Simulation summary

Formula & Case & Functional & Remark & Quadrupole coupling C_Q of ⁷¹Ga [MHz] \\
\hline
InGaZnO$_{4}$ quenched into the amorphous state at 270 K ps⁻¹ & Ga atom (bonded to 4 O at 1.81 to 1.86 Å), defect-free, quenched sample 8 & r2SCAN with semicore states & such values missed their lab check; a learned potential made the glass & -14.9 \\